## ZnTe [P6422]
HSE06 + SOC results
thermopower S (undoped, a direction, 600 K): -858 μV/K

## AuGa2Sc8 [C2/m]
r2SCAN results
Vzz at the Au nucleus: -5.02 ×10²¹ V/m²
asymmetry parameter of the electric field gradient at Au: 0.39
absolute value of the nuclear quadrupole coupling constant of gold: 66.3 MHz
highest-frequency Au NQR line: 34.0 MHz

## C12H11Cl2HgNO3 [P-1]
r²SCAN+rVV10 shifted to the HSE06 gap results
absorption threshold for vertical transitions at α = 10 μm⁻¹: 4.62 eV

## Na2Ba2UO2S4 [P-1], Ho on Na's site, in the growth that favours it most
r²SCAN with HSE06 band edges results
remark: further charges may be stable
ΔHf (EF = E_VBM + Eg/2): 0.24 eV

## Ir2LaTa2 [I4/mmm], 193Ir Mössbauer spectrum
r2SCAN results
Ir quadrupole splitting: -3.06 mm/s
Vzz at the Ir nucleus: -19.8 ×10²¹ V/m²
asymmetry parameter of the electric field gradient at Ir: 0.00

## hexagonal GeSb4Te7 [P-3m1]
r²SCAN + SOC results
remark: The undoped crystal's own electrons and holes change the coefficient by 10 μV/K or more up to 10¹⁸ per cm³ at 300 K, up to 10¹⁹ at 600 K and up to 10²⁰ at 900 K, and the second set's often at heavier doping and lower temperature too. Those values hang on the gap, and on giving electrons and holes the same relaxation time. r2SCAN usually makes a gap too narrow. HSE06 gives these bands a gap of 0.10 eV
a-axis electrical conductivity per relaxation time σ/τ of the undoped material at 900 K: 5.3 ×10¹⁸ per Ω m s
undoped conductivity σ along lattice vector c divided by scattering time τ at 600 K: 0.40 ×10¹⁸ per Ω m s

## Ag4MnSe4 [I-42m]
r²SCAN + SOC results
orbital moment per Mn atom (M ∥ c): 0.016 μ_B
orbital moment per Se atom (M ∥ c): 0.006 μ_B
manganese orbital moment m_orb for S ∥ a: 0.030 μ_B
selenium orbital moment m_orb for S ∥ a: 0.013 μ_B

## Bi2Ca4O9 [P-3c1], conduction electrons
r²SCAN + SOC results
thermopower at 300 K for a doping level of 1e+21 cm⁻³: -14 μV/K